Formula	Symmetry	Case	Method	Remark	Result
Li2WO3	C2/c	-	PET-OMat-S (machine-learned potential)	doubtful: it relaxed to a cell whose proportions differ from the given one's by over 8%	shear modulus (Hill average) 55.77 GPa; Young's modulus (Hill average) 140.9 GPa; Poisson's ratio (Hill average) 0.263; longitudinal speed of sound in a polycrystal 5.051 km/s; transverse speed of sound in a polycrystal 2.865 km/s; elastic Debye temperature 440.1 K
Sc5Al3N8	P2/m	Pm order with 54% unlike pairs	MACE-MPA-0 (machine-learned potential)	-	shear modulus (Hill average) 137.5 GPa; Young's modulus (Hill average) 325.4 GPa; energy relative to the Pm order with 33% unlike pairs 52.60 meV/atom